Simulation summary

[DFT-r2SCAN] an O vacancy with added N near the interface of monoclinic HfO2(001) on amorphous SiO2, 0.8 Å into the monoclinic HfO2 from interface 2 (remark: one site in one model; the passivant doesn't stay bonded at the defect; the same calculation in HSE06 missed its lab check): (+4/+3) charge transition level above the VBM of monoclinic HfO₂ = 0.13 eV